Calculated properties

Pt2Cu3Al2 (R3m) was studied in PET-OMAD-S (machine-learned potential) (remark: without LO-TO splitting), where its highest-frequency Γ mode without LO–TO splitting equals 342 cm⁻¹. Within HSE06, Cu2AgIn4 (R-3m) (remark: without LO-TO splitting) is found to have a highest-frequency Γ mode without LO–TO splitting of 180 cm⁻¹. Co5PbGe (P4/mmm) was studied in HSE06 (remark: doubtful: the cell isn't fully relaxed; without LO-TO splitting), where its highest-frequency Γ mode without LO–TO splitting equals 260 cm⁻¹. Within PET-OMat-S (machine-learned potential), IrNi3Cu2 (P-3m1) (remark: without LO-TO splitting) is found to have a highest-frequency Γ mode without LO–TO splitting of 263 cm⁻¹. LiSbF6 (Fm-3m) was studied in PBEsol (remark: without LO-TO splitting), where its highest-frequency Γ mode without LO–TO splitting equals 654 cm⁻¹. Within PET-OMat-S (machine-learned potential), Sc2Cu (I4/mmm) (remark: without LO-TO splitting) is found to have a highest-frequency Γ mode without LO–TO splitting of 191 cm⁻¹. TiZrBi (P4/nmm) was studied in PET-OMat-S (machine-learned potential) (remark: without LO-TO splitting), where its highest-frequency Γ mode without LO–TO splitting equals 210 cm⁻¹. Within HSE06, ScPt6Zn (P4/mmm) (remark: without LO-TO splitting) is found to have a highest-frequency Γ mode without LO–TO splitting of 255 cm⁻¹. Y2Co5As2 (P4/mmm) was studied in PET-OMat-S (machine-learned potential) (remark: without LO-TO splitting), where its highest-frequency Γ mode without LO–TO splitting equals 334 cm⁻¹. Within PBEsol, IrPt2PdSi4 (Pm) (remark: without LO-TO splitting) is found to have a highest-frequency Γ mode without LO–TO splitting of 423 cm⁻¹. Within MACE-MPA-0 (machine-learned potential), AgAu3Bi4O8 (Imm2) (remark: without LO-TO splitting) is found to have a highest-frequency Γ mode without LO–TO splitting of 536 cm⁻¹. CsRbPdGe2 (P-6m2) was studied in PBEsol (remark: without LO-TO splitting), where its highest-frequency Γ mode without LO–TO splitting equals 379 cm⁻¹. Within SevenNet-0 (machine-learned potential), NaLi5Se6 (R32) (remark: without LO-TO splitting) is found to have a highest-frequency Γ mode without LO–TO splitting of 261 cm⁻¹. Within MACE-MPA-0 (machine-learned potential), Cs3RbNa2BiAs (P3m1) (remark: without LO-TO splitting) is found to have a highest-frequency Γ mode without LO–TO splitting of 130 cm⁻¹. Li3Cu7 (C2/m) was studied in PET-MAD-S 1.6 (machine-learned potential) (remark: without LO-TO splitting), where its highest-frequency Γ mode without LO–TO splitting equals 468 cm⁻¹. FeCo2Rh (I4/mmm) was studied in PET-OMat-S (machine-learned potential) (remark: without LO-TO splitting), where its highest-frequency Γ mode without LO–TO splitting equals 243 cm⁻¹. Within vdW-DF3-opt1, CrAs2 (P-6m2) (remark: without LO-TO splitting) is found to have a highest-frequency Γ mode without LO–TO splitting of 339 cm⁻¹. C5H3Br2N (Fmm2) was studied in rVV10 (remark: without LO-TO splitting), where its highest-frequency Γ mode without LO–TO splitting equals 3133 cm⁻¹. Within PBEsol, antiperovskite Ba3SnO (Pm-3m) (+1.5% uniaxial strain along [001]) (remark: without LO-TO splitting) is found to have a highest-frequency Γ mode without LO–TO splitting of 171 cm⁻¹. HfIr7 (Fm-3m) was studied in PET-OMat-S (machine-learned potential) (remark: without LO-TO splitting), where its highest-frequency Γ mode without LO–TO splitting equals 196 cm⁻¹. Within PBEsol, Fe4Ni5 (I4/mmm) (remark: without LO-TO splitting) is found to have a highest-frequency Γ mode without LO–TO splitting of 284 cm⁻¹. Be2IrZnO6 (R-3) was studied in MACE-MPA-0 (machine-learned potential) (remark: without LO-TO splitting), where its highest-frequency Γ mode without LO–TO splitting equals 816 cm⁻¹. Within r2SCAN+D3(BJ), C28H22O2S4 (P21/c) (remark: without LO-TO splitting) is found to have a highest-frequency Γ mode without LO–TO splitting of 3240 cm⁻¹. B4P3Bi (I-42m) was studied in GFN1-xTB (tight binding) (remark: without LO-TO splitting), where its highest-frequency Γ mode without LO–TO splitting equals 757 cm⁻¹.